DFT results

| Formula | Space group | Method | Remark | ΔH_f [eV/atom] |
|---|---|---|---|---|
| InAl3P3Bi | P3m1 | LDA | - | -0.26 |
| Ir₃Ga₂Al | P4/mmm, No. 123 | HSE06 | - | -0.77 |
| Mg₃CdS₃Se | Cm, No. 8 | PBEsol | - | -1.18 |
| Ti₂V₂NiZn | I4̄m2, No. 119 | SevenNet-l3i5 (machine-learned potential) | doubtful: it relaxed to a cell whose proportions differ from the given one's by over 8% | -0.16 |
| In5Cu | P-3m1 | PET-MAD-S 1.6 (machine-learned potential) | - | 0.05 |
| In₃BAs₃Sb | Pm, No. 6 | PET-MAD-S 1.6 (machine-learned potential) | - | -0.01 |
| Ge₃Si₂C | P3m1, No. 156 | SG4 | - | 0.34 |
| ZrGa2Si | P4/mmm | PBEsol | - | -0.41 |
| AgCuV₂O₄ | P6̄m2, No. 187 | SCAN+rVV10 | doubtful: it includes the strain energy of another functional's geometry | -1.83 |
| RuCuAl₄ | P4/mcc, No. 124 | PET-MAD-S 1.6 (machine-learned potential) | doubtful | -0.28 |
| In₇NAs₆ | R3m, No. 160 | r2SCAN+SOC | doubtful: it includes the strain energy of another functional's geometry | -0.24 |
| Co₃GeAl₂ | P4/mmm, No. 123 | LDA | - | -0.44 |
| Al₅N₂AsSb₂ | R3m, No. 160 | r2SCAN | doubtful: it relaxed to a cell whose proportions differ from the given one's by over 8% | -0.25 |
| zircon-type YPO₄ | - | WC | doubtful: it includes the strain energy of another functional's geometry | -3.08 |
| ZnCd2O3 | Cc | r2SCAN | - | -1.31 |
| Sr₂P₂O₂S₃ | C2/m, No. 12 | r2SCAN+rVV10 | - | -1.70 |